When thermal ALD of tungsten on W(110) with WCl6 as the precursor, followed by CH3CH2I and then H2 (doses: 10 Pa for 2 s then 100 Pa for 10 s then 100 Pa for 10 s, with 5 s purges) is calculated with a mean-field microkinetic model on optB88-vdW//rev-vdW-DF2 (worse than guessing on published processes) (remark: this model missed its lab check; no growth of W; that may be false, as this functional puts deposition too far uphill), the net W growth per cycle (200 °C) is 0.00 atoms/nm² and the net W growth per cycle (300 °C) is 0.00 atoms/nm².